{"compound": "trigonal InAl2N3", "space_group": "#156", "system": "neutral vacant aluminum site (VAl) (site 3 of 4), 48-atom cell", "method": "PBEsol", "remark": "doubtful: the moment doesn't fit the electron count, so bands are partly filled on this k-mesh", "total magnetization of the cell [μ_B]": 1.995, "highest spin moment of any atom [μ_B]": 0.395}
{"compound": "alpha-Ga2O3", "space_group": "R-3c", "system": "(0001) surface, 4.5 Å film", "method": "PBEsol+D3", "ionization energy [eV]": 6.09}
{"compound": "trigonal InGaPAs", "space_group": "#156", "system": "(11-20) surface, 6.1 Å film", "method": "PBEsol", "electron affinity χ [eV]": 4.56}
{"compound": "cubic CdF2", "system": "(111) surface, 9.5 Å film", "method": "HSE06@PBE", "electron affinity χ [eV]": 4.90, "experiment": "CdF2 (fluorite, Fm-3m): electron affinity = 4 eV (single crystal, photoemission yield)"}